Calculated properties

r²SCAN run on Ca₁₀(PO₄)₆S in P3̄ finished: mass density = 3.15 g cm⁻³, signed distance to the hull of all other phases (positive above) = -19 meV/atom, crystal binding energy relative to isolated atoms = 5.86 eV atom⁻¹
r²SCAN+rVV10 run on ZnGaPO in P2₁/c finished: mass density = 4.68 g cm⁻³, signed distance to the hull of all other phases (positive above) = 81 meV/atom, crystal binding energy relative to isolated atoms = 3.81 eV atom⁻¹
r²SCAN run on HfFe₂ in I4/mmm finished: mean atomic volume = 15 Å³ per atom
r²SCAN+rVV10 run on Mn₅TeCl₉ in P2₁/c finished: computed VBM–CBM gap = 0.1 eV
r²SCAN run on Mn7Ge2Sb16 in R-3 finished: max. atomic moment = 3.86 μ_B, volume magnetization μ0M = 0.43 T, modulus of the electron spin polarization P(EF) = 100 %, magnetic energy difference ΔE = E_other − EFM (lowest-energy other order) = 34.1 meV per magnetic atom
r²SCAN run on Li₄CoFeS₄ in I4̄ finished: mean atomic volume = 17 Å³ per atom
r²SCAN run on BaZnW₂Te₆ in Cmcm finished: mean atomic volume = 33 Å³ per atom
r²SCAN run on Ni3PtSi4 in P21/m finished: ΔEf = -0.5 eV atom⁻¹